Computed values

As2Se3 [R-3m], +3.6% biaxial strain in the (0001) plane, other dimensions held by N12-SX → computed E_gap 0.6 eV [measured: unstrained As2Se3 (amorphous): optical gap = 1.76 eV (298 K, Tauc gap)]
ordered Al1.5Ga0.5Te3 [P1] by r2SCAN → bulk modulus K 26 GPa
TaAu3 [Pmmn] by r2SCAN → density of states within about 0.2 eV of the Fermi energy 0.314 states/eV per atom
TiMo3 [P4/mmm] by revTPSS → average volume per atom 15 Å^3/atom
rutile-type magnesium hydride by PBEsol → E_f -0.2 eV atom⁻¹ [measured: formation enthalpy = -0.26 eV/atom (298.15 K)]
MgY2Sc [P4/mmm] by PBEsol (remark: doubtful: it relaxed to a cell whose proportions differ from the given one's by over 8%; without LO-TO splitting) → highest Γ-point phonon frequency 218 cm-1
Zr6GaGe [P-6m2] by LAK (remark: doubtful: it includes the strain energy of another functional's geometry) → E_f -0.3 eV atom⁻¹
InGa3P2Bi2 [Amm2] by HSE06 → elastic Debye temperature θ_D 249.8 K
Al3BN4 [P-43m], at a pressure of 1.5 GPa by r2SCAN → static dielectric constant ε_0 10
Cu3InAl2 [P4/mmm] by HSE12s → average volume per atom 15 Å^3/atom
Al4PN3 [Pm-3m] by TM → E_f -0.6 eV atom⁻¹
NbIrCuAl [F-43m] by PET-OMAD-S (machine-learned potential) → average volume per atom 14 Å^3/atom
MgSn2S3 [P-3m1] by PET-MAD-S 1.6 (machine-learned potential) (remark: without LO-TO splitting) → highest Γ-point phonon frequency 273 cm-1
ordered ScTe0.5Se1.5 [P1], (010) biaxial strain, ε = -1.5% by HSE06 → computed E_gap 0.8 eV
TiAg3 [P6_3/mmc], (0001) biaxial strain, ε = +1% by PBEsol → lattice parameter a 5.831 Å, lattice constant c 4.581 Å, crystal density 9.146 g/cm3, mean nearest-neighbor separation 2.836 Å, minimum first-shell distance around Ag 2.836 Å, distance from Ag to its farthest first-shell neighbor 2.935 Å
Ir2CuAl [Fm-3m] by LDA (remark: without LO-TO splitting) → highest Γ-point phonon frequency 333 cm-1
TaWRu3 [Cmcm] by LDA → computed E_gap 0.0 eV
V9Ti2Re [Cmmm], ε_biax = +3% in the (010) plane, all other strains zero by PBEsol (remark: without LO-TO splitting) → highest Γ-point phonon frequency 248 cm-1
ScGa2AlN4 [P2/m] by LDA (remark: doubtful) → direction-averaged hole mass m_h (harmonic mean) 0.599 m_e
Ti4W [I4/m] by PBEsol → average volume per atom 16 Å^3/atom
LiKSO4 [I-4] by HSE06 → m_e* 0.63 m_e
ScAl3N4 [P3m1], -3% biaxial strain in the (0001) plane, other dimensions held by mTASK → computed E_gap 4.2 eV
Ga3AlNAs3 [Amm2] by r2SCAN+SOC → density of states within about 0.2 eV of the Fermi energy 0.080 states/eV per atom
Pb2SiO4 [I4/mmm] by MACE-MPA-0 (machine-learned potential) → lowest ω_opt(Γ) (< 0 if imaginary) -59.35 cm-1
TaSi4GeC4 [Cm] by PBEsol → E_f 0.1 eV atom⁻¹
Sc5Co4Ni [P4/mmm], uniaxial strain ∥ [100]: +2.4%, transverse dimensions constant by PBEsol → density of states within about 0.2 eV of the Fermi energy 0.535 states/eV per atom, spin polarization P close to the Fermi level 22.26 %, largest atomic spin magnetic moment 0.464 μ_B, strain energy E_s 4.338 meV atom⁻¹, stress along the uniaxial loading direction (positive for tension) 4.034 GPa
CuCdScS3 [Cm] by HSE06 → E_f -1.2 eV atom⁻¹
MoFe4 [I4/m] by r2SCAN (remark: doubtful) → lattice parameter a 6.494 Å, lattice constant c 2.930 Å, crystal density 8.581 g/cm3, mean nearest-neighbor separation 2.502 Å
TaPd [P4/nmm] by r2SCAN+SOC → E_f -0.4 eV atom⁻¹
La2ScIn3Te6 [Cm] by TM → direction-averaged hole mass m_h (harmonic mean) 0.257 m_e
BaAlGaSe4 [Ama2] by MVS → computed E_gap 3.4 eV
Cs2KMoF6 [Fm-3m] by r2SCAN+D3(BJ)-ATM → average volume per atom 19 Å^3/atom